Calculated properties

HfTiC [R3m], P replacing C (P_C), 8.33% P-doped, under +0.5% (0001) epitaxial strain
functional: PBEsol
D(E) averaged from about 0.4 eV below to about 0.4 eV above EF: 0.610 states/eV per atom

Na5LiC6 [Imm2], (010) surface, 6.1 Å film
functional: r2SCAN+D3(BJ)-ATM
calculated smallest valence-to-conduction band gap at the same k-point: 3.936 eV

Pt2Al3 (10-10) surface [P-3m1], 11.0 Å thick film
functional: PBEsol
electron work function: 4.74 eV

SrPd2BiP [I4mm]
functional: PBEsol
ΔHf: -0.68 eV atom⁻¹

InGaAsP [Pmc21]
functional: PBE
alloy formation enthalpy from the Pmc21 parent compounds InGaP2 and InGaAs2: -3.369 meV atom⁻¹

ZrGeO4 [F222], As substituting for O (3-fold site), under +1.5% of biaxial strain in the (110) plane (on the ordered crystal's own axes), 1 in 20
functional: PBE
net spin magnetization integrated over the cell: 1 μB
largest on-site spin moment: 0.857 μB

CdZnS2 (11-20) surface [P3m1], 4.0 Å thick film
functional: HSE06@PBE
electron affinity: 3.40 eV

Pt4GeSi3 [Pmc21], neutral Si interstitial (Si_i), supercell size: 32 atoms
functional: LAK
D(E) averaged from about 0.4 eV below to about 0.4 eV above EF: 0.272 states/eV per atom

RuIr (110) surface [P4/mmm], 9.5 Å thick film
functional: r2SCAN
D(E) averaged from about 0.2 eV below to about 0.2 eV above EF: 1.151 states/eV per atom

MgO, (110)-oriented film, thickness of about 10 Å, with substitution of the outermost Mg by Zn
functional: RPBE
ionization energy: 5.47 eV

Ba2AgSb (110) surface [Fm-3m], 11.8 Å thick film
functional: PBE+D3(BJ)
ionization energy: 2.32 eV

ScAlN2 [P4/mmm], neutral N monovacancy (V_N) (next to 4 Al and 2 Sc), vs. pure elements, 32 atoms/cell
functional: LDA
remark: doubtful: it includes the strain energy of another functional's geometry
defect formation energy: 3.74 eV

Ba4Ti2PtO10 [Cmce], neutral O monovacancy (V_O) (next to 2 Ti), supercell size: 34 atoms
functional: PBEsol
remark: doubtful: the moment doesn't fit the electron count, so bands are partly filled on this k-mesh
calculated maximum bandgap in the neighbourhood of the Fermi energy: 1.681 eV
calculated HOMO-LUMO gap: 0.000 eV

TaSe2 [P63/mmc], sheet, 1 layer
functional: optB88-vdW
cleavage energy Ecl: 0.41 J/m^2

Na4MgZnSi2O8 [P1]
functional: mBJ
calculated bandgap energy: 6.42 eV

AlIn2GaO6 [R3]
functional: PBEsol
V/N: 10.6 Å³/atom

Pt2Ni2GeSi3 [Pm]
functional: PBEsol
D(E) averaged from about 0.4 eV below to about 0.4 eV above EF: 0.260 states/eV per atom

TiWCP (11-20) surface [R3m], 9.4 Å thick film
functional: r2SCAN
calculated bandgap energy: 0.00 eV

W2S3Se [P-3m1], F substituting for S (site 2 of 3), 5.56% F
functional: PBE
calculated maximum bandgap in the neighbourhood of the Fermi energy: 0.519 eV
calculated HOMO-LUMO gap: 0.000 eV

Si2CN4 [Aea2], (100) surface, 13.8 Å film
functional: HSE06@PBE
calculated bandgap energy: 5.16 eV

Si2CGe [P3m1], B replacing C (B_C) (site 2 of 2), B doping level: 12.5%
functional: PBE
lattice parameter a: 3.483 Å
lattice parameter c: 11.89 Å
mean dopant-site bond length (CN = 4): 2.063 Å
ΔV/V (per-atom volumes): 0.686 %

MoPI [P63mc], 2D form, 4 ML
functional: LDA (VWN)
D(E) averaged from about 0.2 eV below to about 0.2 eV above EF: 0.356 states/eV per atom

Cu2GaBS4 [I-4]
functional: PBE+D3(BJ)
calculated bandgap energy: 1.74 eV

HfZrGe2O8 [I-4], N replacing O (N_O) (site 2 of 2), 1/16 substitution
functional: PBE
net spin magnetization integrated over the cell: 1 μB
largest on-site spin moment: 0.517 μB